amorphous InGaZnO4, In atom (bonded to 5 O; 3.31 Å from the defect) at an O vacancy holding two H (charge +2; as one H on metal and a hydroxyl; the missing O was bonded to 1 Ga and 3 Zn; nearest metals Zn at 1.8 Å, Zn at 1.9 Å, Zn at 2.7 Å, Ga at 3.1 Å and In at 3.4 Å)
functional: r2SCAN meta-GGA
remark: not checked against measurements; a learned potential made the glass; without the cell's charged background, about 0.2 eV higher per unit of positive charge; with the core hole its sign may differ
In 1s XPS binding energy shift (initial-state approximation) referenced to the mean of all In sites in the defect-free film: 0.12 eV
defect-induced initial-state shift in the In 1s binding energy of the same atom: 0.27 eV

amorphous In2O3, In atom (bonded to 6 O; 3.88 Å from the defect) at an O vacancy (charge 0; the missing O was bonded to 3 In; nearest metals In at 1.5 Å, In at 1.8 Å, In at 3.0 Å, In at 3.6 Å and In at 3.7 Å)
functional: r2SCAN meta-GGA
remark: not checked against measurements; a learned potential made the glass; with the core hole its sign may differ
In 1s XPS binding energy shift (initial-state approximation) referenced to the mean of all In sites in the defect-free film: -0.43 eV
defect-induced initial-state shift in the In 1s binding energy of the same atom: 0.02 eV

amorphous In-Ga-Zn oxide (In:Ga:Zn = 3:1:2), In atom (bonded to 5 O; 3.01 Å from the defect) at interstitial H (charge -1; as a hydroxyl; nearest metals In at 2.6 Å, In at 2.7 Å, In at 3.0 Å, In at 3.0 Å and In at 3.1 Å)
functional: r2SCAN meta-GGA
remark: not checked against measurements; a learned potential made the glass; the structure isn't a minimum in HSE06; it may ionize in a larger cell; metals trap two of the electrons, and in HSE06 such forms are almost never as stable as charge +1; includes a lasting rearrangement of the glass; without the cell's charged background, about 0.2 eV higher per unit of positive charge; with the core hole its sign may differ
In 1s XPS binding energy shift (initial-state approximation) referenced to the mean of all In sites in the defect-free film: -0.14 eV
defect-induced initial-state shift in the In 1s binding energy of the same atom: 0.30 eV

amorphous InZnO_x (In/Zn = 2/1), In atom (bonded to 5 O; 2.62 Å from the defect) at interstitial H (charge +1; as a hydroxyl; nearest metals Zn at 2.4 Å, Zn at 2.5 Å, In at 2.6 Å, In at 2.7 Å and In at 2.9 Å)
functional: r2SCAN meta-GGA
remark: not checked against measurements; a learned potential made the glass; without the cell's charged background, about 0.2 eV higher per unit of positive charge; with the core hole its sign may differ
In 1s XPS binding energy shift (initial-state approximation) referenced to the mean of all In sites in the defect-free film: 0.37 eV
defect-induced initial-state shift in the In 1s binding energy of the same atom: 0.35 eV

amorphous InGaO_x (In/Ga = 3/1), In atom (bonded to 5 O; 2.72 Å from the defect) at interstitial H (charge -1; as a hydroxyl; nearest metals In at 2.5 Å, In at 2.7 Å, In at 2.7 Å, In at 2.7 Å and In at 2.8 Å)
functional: r2SCAN meta-GGA
remark: not checked against measurements; a learned potential made the glass; it may ionize in a larger cell; metals trap two of the electrons, and in HSE06 such forms are almost never as stable as charge +1; without the cell's charged background, about 0.2 eV higher per unit of positive charge; with the core hole its sign may differ
In 1s XPS binding energy shift (initial-state approximation) referenced to the mean of all In sites in the defect-free film: -0.03 eV
defect-induced initial-state shift in the In 1s binding energy of the same atom: 0.24 eV

amorphous oxide with a metal composition of In:Ga:Zn = 5:1:3, In atom (with a share of the trapped electrons; neighbours O at 2.11, 2.14, 2.16 and 2.16 Å; nearest metal In at 2.80 Å; 5.32 Å from the defect) at interstitial H (charge -1; as a hydroxyl; nearest metals Ga at 2.4 Å, Ga at 2.6 Å, Zn at 2.6 Å, In at 2.7 Å and In at 2.8 Å)
functional: r2SCAN meta-GGA
remark: not checked against measurements; a learned potential made the glass; it may ionize in a larger cell; metals trap two of the electrons, and in HSE06 such forms are almost never as stable as charge +1; includes a lasting rearrangement of the glass; without the cell's charged background, about 0.2 eV higher per unit of positive charge; with the core hole its sign may differ
In 1s XPS binding energy shift (initial-state approximation) referenced to the mean of all In sites in the defect-free film: 0.08 eV
defect-induced initial-state shift in the In 1s binding energy of the same atom: -0.39 eV

amorphous oxide with a metal composition of In:Ga:Zn = 4:1:1, In atom (bonded to 5 O; 3.24 Å from the defect) at an O vacancy holding two H (charge +2; as one H on metal and a hydroxyl; the missing O was bonded to 2 In, 1 Ga and 1 Zn; nearest metals In at 1.6 Å, Ga at 2.4 Å, In at 2.5 Å, Zn at 2.8 Å and In at 3.7 Å)
functional: r2SCAN meta-GGA
remark: not checked against measurements; a learned potential made the glass; without the cell's charged background, about 0.2 eV higher per unit of positive charge; with the core hole its sign may differ
In 1s XPS binding energy shift (initial-state approximation) referenced to the mean of all In sites in the defect-free film: 0.13 eV
defect-induced initial-state shift in the In 1s binding energy of the same atom: -0.42 eV

amorphous InZnO_x (In/Zn = 1/1), In atom (neighbours O at 2.11, 2.15, 2.26 and 2.28 Å; H at 1.76 Å; nearest metal Zn at 3.00 Å; 1.76 Å from the defect) at an O vacancy holding one H (charge +1; as H on metal; the missing O was bonded to 3 In and 1 Zn; nearest metals In at 2.0 Å, In at 2.3 Å, In at 2.5 Å, Zn at 2.6 Å and Zn at 2.6 Å)
functional: r2SCAN meta-GGA
remark: not checked against measurements; a learned potential made the glass; without the cell's charged background, about 0.2 eV higher per unit of positive charge; with the core hole its sign may differ
In 1s XPS binding energy shift (initial-state approximation) referenced to the mean of all In sites in the defect-free film: 0.15 eV
defect-induced initial-state shift in the In 1s binding energy of the same atom: 0.13 eV

amorphous InZnO_x (In/Zn = 1/3), In atom (bonded to 6 O; 3.25 Å from the defect) at interstitial H (charge +1; as a hydroxyl; nearest metals Zn at 2.4 Å, Zn at 2.5 Å, Zn at 2.5 Å, Zn at 2.5 Å and In at 2.6 Å)
functional: r2SCAN meta-GGA
remark: not checked against measurements; a learned potential made the glass; without the cell's charged background, about 0.2 eV higher per unit of positive charge; with the core hole its sign may differ
In 1s XPS binding energy shift (initial-state approximation) referenced to the mean of all In sites in the defect-free film: -0.12 eV
defect-induced initial-state shift in the In 1s binding energy of the same atom: -0.01 eV

amorphous oxide with a metal composition of In:Ga:Zn = 5:1:6, In atom (bonded to 5 O; to 6 O without the defect; 3.68 Å from the defect) at an O vacancy (charge +2; the missing O was bonded to 1 In, 1 Ga and 1 Zn; nearest metals Zn at 2.4 Å, Ga at 2.7 Å, In at 2.8 Å, Zn at 3.2 Å and Zn at 3.3 Å)
functional: r2SCAN meta-GGA
remark: not checked against measurements; a learned potential made the glass; without the cell's charged background, about 0.2 eV higher per unit of positive charge; with the core hole its sign may differ
In 1s XPS binding energy shift (initial-state approximation) referenced to the mean of all In sites in the defect-free film: 0.08 eV
defect-induced initial-state shift in the In 1s binding energy of the same atom: -0.24 eV